Computed values

Calculations on tetragonal HfNbO4 [P-4m2, no. 115] with MACE-MPA-0 (machine-learned potential) yield an E_f of -3.06 eV per atom. With LDA, we obtain for trigonal TaMnAl10 [P312, no. 149] an E_f of -0.17 eV per atom. Calculations on BaCaNb2O6 [P4/mmm] with r2SCAN yield an E_f of -3.10 eV per atom. Calculations on trigonal YGaAlN3 [P3m1, no. 156] with PET-OMat-S (machine-learned potential) yield an E_f of -0.85 eV per atom.